Calculated properties

Compound; Space group; lab value; Theory; Remark; Heat of formation [eV atom⁻¹]
ordered Hf1.5Zr0.5O; Imma, #74; -; r2SCAN+D3(BJ)-ATM; -; -1.86
NiRu2GeSi2; P4/mmm, #123; -; vdW-DF2; doubtful: it includes the strain energy of another functional's geometry; 0.07
Cd2OS; Pmmn, #59; -; DFT-r2SCAN; -; -0.93
Al2Ru3Ti; P4/mmm, #123; -; DFT-HSE06; doubtful: it includes the strain energy of another functional's geometry; -0.93
PdCo5V4; Cm, #8; -; DFT-r2SCAN; doubtful: it includes the strain energy of another functional's geometry; -0.01
Ti2NbSiC4; Pm, #6; -; MACE-MPA-0 (machine-learned potential); doubtful: the cells may differ in a second way, such as a distortion that only some of them made, so their differences needn't come from the stated change; -0.13
Ir2BaB2; I4/mmm, #139; -; DFT-r2SCAN; -; -0.60
CsKO8Br2; R-3m; -; WC; doubtful: it includes the strain energy of another functional's geometry; -0.34
Rh12Ir3Fe; P4/mmm, #123; -; MACE-MPA-0 (machine-learned potential); -; -0.02
PtCs4O4; I4/m, #87; -; TM; doubtful: it includes the strain energy of another functional's geometry; -1.13
RuHfSc4; P4/mmm, #123; -; r2SCAN+SOC; doubtful: it includes the strain energy of another functional's geometry; -0.24
Co5MnTi4; P4/mmm, #123; -; DFT-r2SCAN; -; -0.41
FeZrHf2; Cmc21, #36; -; SevenNet-0 (machine-learned potential); -; -0.17
AlCu3; P63/mmc, #194; AlCu3 (phase not stated): formation enthalpy -16.8 kcal/mol, or -0.182 eV/atom (298 K); vdW-DF-C09; -; -0.19
Co4Ni8Cu; C2/m; -; DFT-r2SCAN; -; 0.02
ordered CoGa0.75Al0.25; P4/mmm, #123; -; rMS-RPBEl; doubtful: it includes the strain energy of another functional's geometry; -0.39